crystal & space group & case & functional & remark & result \\
\hline
CaPbZn & - & (10-10) slab, about 12 Å thick, with Hg for the outermost Zn & r2SCAN & - & work function 4.31 eV \\
silver hexafluoroantimonate & Fm-3m & - & HSE06 & - & computed band gap 3.33 eV \\
Ag$_{8}$Mn & I4/mmm & - & PBEsol+DMFT & - & largest lasting moment of a d shell in the paramagnet 3.827 μB; largest instantaneous moment of a d shell 3.892 μB \\
MnNi$_{3}$S$_{4}$ & P-43m & Ag replacing Mn (Ag$_{\mathrm{Mn}}$), 1 in 4 & r2SCAN & doubtful & substitution energy 4.06 eV \\
HgMgS$_{3}$Zn & Imm2 & - & PET-OMat-S+D3(BJ) (machine-learned potential) & - & shear modulus (Hill average) 20.01 GPa; Young's modulus (Hill average) 54.29 GPa; Poisson's ratio (Hill average) 0.356; longitudinal speed of sound in a polycrystal 4.334 km/s; transverse speed of sound in a polycrystal 2.048 km/s; elastic Debye temperature 243.3 K \\
O$_{4}$TiW & Pmc2$_{1}$ & - & BLYP & - & computed band gap 0.00 eV \\
Pb5S2Se3 & Immm & - & r2SCAN+SOC & - & volume 28.2 Å³ per atom \\
Ti2Se5S & Pm & - & rev-vdW-DF2 & - & density of states within about 0.4 eV of the Fermi level 0.216 states/eV per atom; energy of mixing from TiS3 and TiSe3 in the P21/m structure 3.842 meV/atom \\
Co$_{2}$Ga$_{3}$ & P-3m1 & Hg replacing Ga (Hg$_{\mathrm{Ga}}$) (11-fold site), 11.1% Hg & vdW-DF2 & - & density of states within about 0.4 eV of the Fermi level 0.871 states/eV per atom; spin polarisation near the Fermi level -23.21 %; net spin moment of the cell 2.214 μB; largest spin moment on one atom 0.972 μB \\
Ir$_{4}$La$_{2}$Sb$_{3}$Sc & C222 & Pd replacing Ir (Pd$_{\mathrm{Ir}}$) (site 1 of 3), 1 in 12 & PBEsol & - & substitution energy -0.50 eV \\
InGa5BAs7 & R3m & Cd substituting for In, 1 in 4 & PET-OMat-S (machine-learned potential) & - & substitution energy 0.46 eV \\
Zr4FeAg & P4/mcc & (110) surface, 9.2 Å film & AM05 & - & computed band gap 0.00 eV \\